Within r2SCAN on HSE06 geometries, B substituting for Hf (B_Hf) in monoclinic HfO2 (charge 0, spin 1/2, about C1 symmetry, nucleus: Hf with 7 O at 2.03 to 2.23 Å, 2.23 Å from the atom with the most spin) (remark: the isotropic part lacks core polarization) is found to have a ¹⁷⁷Hf Fermi contact hyperfine interaction of -11.1 MHz and a dipolar ¹⁷⁷Hf hyperfine coupling constant T (A∥ = a_iso + 2T) of -0.68 MHz.